Simulation summary

r2SCAN meta-GGA predicts that the point defect Cu_Zn in MgZn₃S₄ (P4̄3m, No. 215) (1 in 12) has a lattice constant a of 5.446 Å, a mean dopant–neighbour distance over the 4 closest atoms of 2.304 Å and a ΔV_atom/V_atom of -0.628 %. r2SCAN meta-GGA gives MgHf5N6 (C2/m) a lattice constant a of 5.491 Å, a cell parameter along the b axis of 9.519 Å, a unit-cell parameter c of 5.495 Å, a density of 12.28 g/cc, a ⟨d_NN⟩ of 2.223 Å and a β angle of the conventional unit cell of 109.5 deg. r2SCAN meta-GGA gives the point defect Zr_Ti in Rb₂Cu₂TiS₄ (P4₂/mcm, No. 132) (1 in 4) a lattice constant a of 5.625 Å, a unit-cell parameter c of 13.32 Å, a mean dopant–neighbour distance over the 4 closest atoms of 2.397 Å and a ΔV_atom/V_atom of 1.477 %. r2SCAN meta-GGA predicts that the point defect O_S in TiS (titanium monosulfide) (P6₃/mmc, No. 194) (1 in 18) has a lattice constant a of 3.250 Å, a unit-cell parameter c of 6.372 Å, a mean dopant–neighbour distance over the 6 closest atoms of 2.300 Å and a ΔV_atom/V_atom of -1.717 %. DFT (PBEsol) gives the point defect Al_Ni in MgNiSi₃ (C2/m, No. 12) (1 in 10) a lattice constant a of 3.756 Å, a cell parameter along the b axis of 21.46 Å, a unit-cell parameter c of 3.810 Å, a mean dopant–neighbour distance over the 5 closest atoms of 2.411 Å and a ΔV_atom/V_atom of 1.219 %. r2SCAN meta-GGA gives Y₂Pd₂In (P4/mbm, No. 127) a lattice constant a of 7.742 Å and a unit-cell parameter c of 3.666 Å. r2SCAN meta-GGA gives the point defect As_Se (3-fold site) in a sheet of Bi₂Sb₂Se₃Te₃ (1 in 6) a lattice constant a of 4.209 Å, a cell parameter along the b axis of 7.230 Å, a separation of the outermost nuclei along the surface normal of 7.719 Å, a mean dopant–neighbour distance over the 3 closest atoms of 2.762 Å and a per-atom area change ΔA/A_0 of -0.925 %. DFT (PBEsol) gives the point defect Ag_Si in magnesium metasilicate post-perovskite (1 in 6) a lattice constant a of 2.773 Å, a cell parameter along the b axis of 9.196 Å, a unit-cell parameter c of 6.755 Å, a mean dopant–neighbour distance over the 6 closest atoms of 2.043 Å and a ΔV_atom/V_atom of 5.323 %. HSE06 hybrid DFT gives Sc₅Al₃N₈ (P4̄, No. 81) a lattice constant a of 4.709 Å and a unit-cell parameter c of 9.228 Å. r²SCAN+D3(BJ) gives Se substituting for P in AgPS4 (P-1) (1 in 6) a lattice constant a of 5.863 Å, a cell parameter along the b axis of 6.874 Å, a unit-cell parameter c of 7.506 Å, a mean dopant–neighbour distance over the 4 closest atoms of 2.425 Å and a ΔV_atom/V_atom of -2.429 %. DFT (PBEsol) gives the point defect Cl_S (next to 2 Cu and 2 Fe) in CuFe₂S₃ (Pnma, No. 62) (1 in 12) (remark: doubtful: the run may have ended in a false, metastable or unconverged electronic or spin state) a lattice constant a of 5.918 Å, a cell parameter along the b axis of 9.603 Å, a unit-cell parameter c of 6.328 Å, a mean dopant–neighbour distance over the 4 closest atoms of 2.356 Å and a ΔV_atom/V_atom of 2.423 %. DFT (PBEsol) predicts that the point defect As_Si in Rh₄NiSi₂ (R3̄m, No. 166) (1 in 8) has a lattice constant a of 4.030 Å, a unit-cell parameter c of 19.73 Å, a mean dopant–neighbour distance over the 8 closest atoms of 2.486 Å and a ΔV_atom/V_atom of 0.693 %. r2SCAN meta-GGA gives the point defect Cl_Br in Ba₂HFBr₂ (P4̄m2, No. 115) (1 in 8) a lattice constant a of 4.520 Å, a unit-cell parameter c of 7.376 Å, a mean dopant–neighbour distance over the 9 closest atoms of 3.365 Å and a ΔV_atom/V_atom of -1.008 %. r2SCAN meta-GGA gives Ga substituting for Al (site 2 of 3) in Pt2NiAl3 (R3m) (8.33% Ga) a lattice constant a of 4.043 Å, a unit-cell parameter c of 20.93 Å, a mean dopant–neighbour distance over the 10 closest atoms of 2.765 Å and a ΔV_atom/V_atom of 0.072 %. DFT (PBEsol) predicts that the point defect Bi_Te in MnZn₃Te₄ (P4̄2m, No. 111) (1 in 16) has a lattice constant a of 6.090 Å, a unit-cell parameter c of 6.117 Å, a mean dopant–neighbour distance over the 4 closest atoms of 2.681 Å and a ΔV_atom/V_atom of 0.176 %. r2SCAN meta-GGA gives the point defect Ag_Ru in Ta₅Ru (P4/mmm, No. 123) (1 in 4) a lattice constant a of 3.251 Å, a unit-cell parameter c of 9.854 Å, a mean dopant–neighbour distance over the 8 closest atoms of 2.828 Å and a ΔV_atom/V_atom of 1.089 %. r2SCAN meta-GGA gives Hf₅Ta₂C₇ (C2/m, No. 12) a lattice constant a of 5.611 Å, a cell parameter along the b axis of 3.238 Å and a unit-cell parameter c of 18.66 Å. r2SCAN meta-GGA predicts that Cd substituting for Pd in RhPdGa (I4mm) (1 in 9) has a lattice constant a of 2.940 Å, a unit-cell parameter c of 9.950 Å, a mean dopant–neighbour distance over the 13 closest atoms of 2.845 Å and a ΔV_atom/V_atom of 1.537 %. r2SCAN meta-GGA predicts that InGa₂Bi₃ (P2/m, No. 10) has a lattice constant a of 3.505 Å, a cell parameter along the b axis of 4.576 Å, a unit-cell parameter c of 3.419 Å, a density of 8.898 g/cc, a ⟨d_NN⟩ of 3.201 Å and an average distance from In to its 12 nearest neighbors of 3.411 Å. r2SCAN meta-GGA gives the point defect P_Se (site 1 of 3) in CdHgSeTe (P3m1, No. 156) (1 in 9) a lattice constant a of 4.478 Å, a unit-cell parameter c of 21.99 Å, a mean dopant–neighbour distance over the 4 closest atoms of 2.486 Å and a ΔV_atom/V_atom of -1.254 %. r2SCAN meta-GGA gives the point defect Mg_Ni in ilmenite nickel titanate (1 in 8) (remark: not the ground state) a lattice constant a of 5.027 Å, a unit-cell parameter c of 13.75 Å, a mean dopant–neighbour distance over the 6 closest atoms of 2.083 Å and a ΔV_atom/V_atom of 0.266 %. r2SCAN meta-GGA predicts that the point defect Hg_Al (site 5 of 5) in CoPtNi₃Al₅ (P4mm, No. 99) (1 in 20) has a lattice constant a of 2.866 Å, a unit-cell parameter c of 15.05 Å, a mean dopant–neighbour distance over the 8 closest atoms of 2.616 Å and a ΔV_atom/V_atom of 1.455 %. DFT (PBEsol) gives Pb₄Sn₃S₇ (C2, No. 5) a lattice constant a of 7.133 Å, a cell parameter along the b axis of 28.89 Å and a unit-cell parameter c of 4.118 Å. DFT (PBEsol) predicts that wolframite-type NiMoO4 (P2/c) has a lattice constant a of 4.508 Å, a cell parameter along the b axis of 5.612 Å and a unit-cell parameter c of 4.858 Å. r2SCAN meta-GGA gives TaCoNiAl (F-43m) a lattice constant a of 5.912 Å, a density of 10.46 g/cc, a ⟨d_NN⟩ of 2.560 Å and a shortest interatomic distance d_min of 2.560 Å. r2SCAN meta-GGA predicts that Sr₂RuRhO₆ (R3̄, No. 148) has a lattice constant a of 5.618 Å and a unit-cell parameter c of 13.33 Å. DFT (PBEsol) predicts that AuSn₃ (C2, No. 5) has a lattice constant a of 12.92 Å, a cell parameter along the b axis of 11.62 Å and a unit-cell parameter c of 5.658 Å. DFT (PBEsol) predicts that the point defect Li_In in InBi (indium bismuthide) (P4/nmm, No. 129) (1 in 16) has a lattice constant a of 4.863 Å, a unit-cell parameter c of 4.892 Å, a mean dopant–neighbour distance over the 12 closest atoms of 3.412 Å and a ΔV_atom/V_atom of -1.190 %. r2SCAN meta-GGA predicts that Au substituting for Zn (next to 4 Ag and 8 Zn) in Ag4Zn5 (I4/mmm) (1 in 15) has a lattice constant a of 8.470 Å, a unit-cell parameter c of 3.913 Å, a mean dopant–neighbour distance over the 12 closest atoms of 2.784 Å and a ΔV_atom/V_atom of 1.057 %. r2SCAN meta-GGA predicts that the point defect Ga_Sn in Rb₂SnAs₂ (Ibam, No. 72) (10% Ga) has a lattice constant a of 7.495 Å, a cell parameter along the b axis of 14.12 Å, a unit-cell parameter c of 6.918 Å, a mean dopant–neighbour distance over the 4 closest atoms of 2.525 Å and a ΔV_atom/V_atom of -0.699 %. HSE06 hybrid DFT predicts that Al6PAs5 (C2) has a lattice constant a of 12.63 Å, a cell parameter along the b axis of 5.646 Å and a unit-cell parameter c of 7.987 Å. r2SCAN meta-GGA predicts that Pb substituting for Al in B2 IrAl (Pm-3m) (3.12% Pb) has a lattice constant a of 3.007 Å, a mean dopant–neighbour distance over the 8 closest atoms of 2.687 Å and a ΔV_atom/V_atom of 1.399 %.